Computed values

Q: What does HSE06 hybrid DFT give for C on O's site next to interstitial Cu in alpha-quartz SiO2 in P3221 (charge 0, spin 1/2, about C1 symmetry, nucleus: C with 2 Si at 1.76 Å and 1 Cu at 1.82 Å, part of the defect and with the most spin)?
A: The ¹³C Fermi contact term a is 68.6 MHz, the dipolar ¹³C hyperfine coupling constant T (A∥ = a$_{iso}$ + 2T) is 59.8 MHz, the site spin magnetisation (Voronoi-cell integration) is 0.715 electrons, the s-projected spin magnetization within the atom's PAW sphere is 0.021 electrons and the p-projected spin magnetization within the atom's PAW sphere is 0.333 electrons.

Task: estimate the ωB97X-D3(BJ) result for the reactant complex of the gas-phase reaction MoO2Br2 + Si(OOH)(OSiH3)3 → MoO(OOSi(OSiH3)3)(OH)Br2 (singlet; second reactant: a molecular model of a hydroperoxide; surface modeled: silica).
Answer: scissile H–O bond distance 0.98 Å, Mayer bond order for the hydrogen–oxygen bond that undergoes cleavage in the reaction 0.93, distance between the Mo and O atoms that become bonded in the reaction 3.39 Å, molybdenum-oxygen bond order from Mayer analysis for the bond that the reaction forms 0.00, distance between the H and O atoms that become bonded in the reaction 1.94 Å and hydrogen-oxygen bond order from Mayer analysis for the bond that the reaction forms 0.04

Task: estimate the LAK on r²SCAN geometries result for an O atom (bonded to 2 In and 2 Ga; to 1 In and 2 Ga without the defect; 3.03 Å from the defect) at interstitial H (charge -1; as a hydroxyl; nearest metals Ga at 2.5 Å, Ga at 2.6 Å, In at 2.8 Å, Ga at 3.1 Å and Ga at 3.1 Å) in amorphous In-Ga-Zn-O (In:Ga:Zn = 2:1:1) (remark: such values missed their lab check; a learned potential made the glass; it may ionize in a larger cell; metals trap two of the electrons, and in HSE06 such forms are almost never as stable as charge +1; includes a lasting rearrangement of the glass).
Answer: nuclear quadrupole coupling constant C_Q of ¹⁷O 3.20 MHz

Task: estimate the r2SCAN meta-GGA result for an O atom (bonded to 4 In; 3.49 Å from the defect) at an O vacancy (charge +2; the missing O was bonded to 3 In and 1 Zn; nearest metals Zn at 2.3 Å, In at 2.3 Å, In at 2.4 Å, In at 2.7 Å and Zn at 3.1 Å) in amorphous In-Ga-Zn-O (In:Ga:Zn = 10:1:1) (remark: such values missed their lab check; a learned potential made the glass).
Answer: nuclear quadrupole coupling constant C_Q of ¹⁷O 0.85 MHz and electric field gradient asymmetry parameter 0.71

Task: estimate the RPBE result for N-doped Σ5 (210)[001] symmetric tilt grain boundary of bcc W (solute coverage of one atom per 0.90 nm²) (remark: the same calculation in r2SCAN missed its lab check).
Answer: min E$_{seg}$ vs. interstitial solute in bulk W (E$_{seg}$ < 0: segregation favored) -2.76 eV

Q: What does vdW-DF2 give for HF(ads) on clean Nb(110) (molecular adsorbate, areal density 0.81 nm⁻²) (remark: the same calculation in r2SCAN+rVV10 missed its lab check; at best metastable, as a reacted form is lower in r2SCAN+rVV10)?
A: The electronic adsorption energy ΔE$_{ads}$, exothermic negative is -0.25 eV.

Q: What does r2SCAN meta-GGA give for Ru$_{2}$Al$_{3}$(110) (Os$_{2}$Al$_{3}$ structure type) with a single F atom adsorbed per surface supercell (surface area per cell: 155 Å²)?
A: The mean length of the Al–F bonds joining the added atoms to the substrate is 1.79 Å and the mean length of the Ru–F bonds joining the added atoms to the substrate is 2.38 Å.

Task: estimate the binary-encounter-Bethe (BEB) theory on Hartree-Fock orbitals with an ωB97M-V threshold result for gaseous GaH3(NHMe2) (name: (dimethylamine)trihydridogallium) (remark: not checked against measurements).
Answer: maximum total electron-impact ionization cross section 12.1 Å² and incident electron energy at maximum ionization cross section 74 eV

Q: What does ωB97X-D3(BJ) give for the transition state of the gas-phase reaction Hf(CH3)2Cp2 + HOSiH2OSiH2OH → Hf(OSiH2OSiH2OH)(CH3)Cp2 + CH4 (singlet path; second reactant: a molecular model of a pair of neighbouring silanols; surface modeled: silica)?
A: The abs(ν$_{imag}$) is 476 cm⁻¹, the internuclear distance R(Hf–H) of the additional bond between the two reactant fragments is 2.22 Å, the Hf-H Mayer bond order (extra bond between the reactants) is 0.15 and the Hirshfeld charge of the first reactant fragment is 0.07 e.

Task: estimate the r²SCAN+rVV10 result for EtI adsorbed on hydroxylated monoclinic HfO2(-111), with 2.3 terminal OH and 2.3 bridging OH per nm² (molecular adsorbate, areal density 0.76 nm⁻²).
Answer: total Bader charge summed over the adsorbate atoms, net of nuclear charge 0.08 e and vacuum energy level shift on adsorption -0.40 eV

Q: What does DFT-LDA give for anatase-type TiO$_{2}$ (film orientation: (100), biaxial strain: -2%, space group: Imma, No. 74) (remark: not checked against measurements)?
A: The strain energy referenced to the fully relaxed, stress-free cell is 28.5 meV per formula unit and the average in-plane normal stress (positive in tension) is -7.4 GPa.

Q: What does RPBE give for a single Ru adatom on Ir(111) under 3% of biaxial tension (remark: the same calculation in r2SCAN+rVV10 missed its lab check on metal adatoms; functionals disagree on its spin)?
A: The adatom adsorption energy E$_{ads}$ (gas-phase atom as zero, negative if bound) is -4.818 eV.

Q: What does DFT (PBEsol) give for phosphorus in an interstitial position in wurtzite gallium nitride (most stable configuration on the diffusion path) (remark: not checked against measurements)?
A: The relaxation volume in charge state +3 with the Fermi level at the valence band maximum is 19.8 Å3 and the trace of the relaxation volume tensor for q = +3, E$_{F}$ at the CBM is 36.6 Å3.

Task: estimate the r²SCAN+rVV10 result for AlN (wurtzite), Sc content 8.33% of cation sites ((0001) thin film, in-plane biaxial strain +2%, one Al$_{44}$Sc$_{4}$N$_{48}$ quasirandom supercell, homogeneous ferroelectric switching along the path through the planar h-BN-like configuration).
Answer: half the switched polarization along c 119.1 μC cm⁻², mean distance moved by the anions relative to the cations 1.070 Å and path-averaged dynamical charge of the anion -3.04 e

Q: What does r2SCAN meta-GGA give for β-Ga2O3 (C2/m) with Tl on 4.17% of the Ga sites (1.6×10²¹ cm⁻³) (periodic array of neutral dopants, site beside 6 O, at the undoped r2SCAN lattice, site symmetry m, no spin-orbit coupling) (remark: not checked against measurements)?
A: The shift caused by doping in the lowest of the levels split from the top of the valence band is -0.166 eV, the spectral weight in the lowest-energy level arising from valence band edge splitting is 13 %, the energy shift upon doping of the second-lowest component of the split valence band maximum is 0.021 eV and the weight of the second-lowest split VBM level in the spectral function is 75 %.

Task: estimate the RPBE//rev-vdW-DF2 result for *CCCHO → *CHCC + *O over Cu(111) (remark: not checked against measurements).
Answer: Δ$_{r}$E for separately adsorbed species 1.04 eV

Task: estimate the RPBE on rescaled r²SCAN geometries result for the bound H–vacancy pair, with the vacancy on the Ru site, in RuO$_{2}$ (ruthenium dioxide) in P4$_{2}$/mnm (H adjacent to 1 O) (remark: not checked against measurements; run without spin, though r2SCAN would give the crystal moments; it has a very soft mode at the vacancy, so its vibrations are rough).
Answer: vacancy trap binding energy for the hydrogen interstitial (attraction positive, r2SCAN ZPVE included) 1.09 eV

Q: What does LAK on r²SCAN geometries give for an H atom (neighbours Ga at 1.54 Å (which has 3 O); nearest O at 2.49 and 2.53 Å) at an O vacancy holding one H (charge +1; as H on metal; the missing O was bonded to 1 In and 2 Ga; nearest metals Ga at 2.1 Å, Ga at 2.4 Å, In at 2.7 Å, Zn at 3.2 Å and Zn at 3.2 Å) in amorphous In-Ga-Zn oxide (In:Ga:Zn = 2:1:2) (remark: such values missed their lab check, which had only other elements; a learned potential made the glass)?
A: The quadrupolar coupling C_Q(²H) is 0.091 MHz and the electric field gradient asymmetry parameter is 0.08.

Task: estimate the CCSD(T)//PBE0-D3(BJ) result for the gas-phase reaction TeMe(NHtBu) → TeMe + NHtBu (remark: not checked against measurements; spin-orbit coupling is treated only roughly).
Answer: enthalpy of bond dissociation at 298 K 204.4 kJ/mol

Task: estimate the DFT (PBEsol) result for randomly distributed Al vacancies in Al$_{2}$Lu in Fd$\bar{3}$m (5.9 defects per 100 lattice sites, i.e. 9% of the Al sublattice).
Answer: RMS atomic displacement from lattice sites 0.06 Å and largest principal strain against the perfect crystal at equal volume (in any cell, uncertain by up to 2 points) 0.8 %

Task: estimate the HSE06 on r²SCAN geometries result for an O atom (bonded to 1 Ga and 3 Zn; 3.20 Å from the defect) at an O vacancy holding one H (charge -1; as H on metal; the missing O was bonded to 1 Ga and 2 Zn; nearest metals Zn at 1.8 Å, Zn at 2.1 Å, Zn at 2.7 Å, Zn at 2.7 Å and Ga at 2.9 Å) in a-GaZnO (Ga:Zn = 1:5) (remark: such values missed their lab check; a learned potential made the glass; metals trap two of the electrons, and in HSE06 such forms are almost never as stable as charge +1).
Answer: nuclear quadrupole coupling constant C_Q of ¹⁷O -3.48 MHz

Task: estimate the B2GP-PLYP-D3(BJ)//ωB97X-D3(BJ) result for the gas-phase ion-pair formation e⁻ + NiO → Ni⁺ + O⁻ + e⁻ (remark: not checked against measurements; the double hybrid and the other functionals disagree; spin-contaminated).
Answer: thermochemical threshold at 0 K 8.94 eV

Q: What does B3LYP-D4/C-PCM give for the sixth transition state in the aqueous cleavage of the Si-N bond of Si(NH2)3-NHSiH3 (a cluster model of silicon nitride) by water (helped by ethylenediamine) (3 further explicit waters, etchant at 1 mol/L, associative path; at this point: Si-N breaks)?
A: The Si-N bond distance (bond to the leaving group) is 2.523 Å and the magnitude of the unstable-mode frequency is 125 cm⁻¹.

Task: estimate the r²SCAN+rVV10//rev-vdW-DF2 result for SiCl$_{3}$CH$_{2}$CHCH$_{2}$* ⟶ SiCl$_{2}$CH$_{2}$CHCH$_{2}$* + Cl* at the Ni-terminated (100) facet of δ-phase Ni$_{2}$Si (lattice constants b < a < c) (remark: the same calculation in rev-vdW-DF2 missed its lab check).
Answer: activation barrier relative to the adsorbed reactant 0.41 eV and E$_{TS}$ relative to the gas-phase reactant -1.61 eV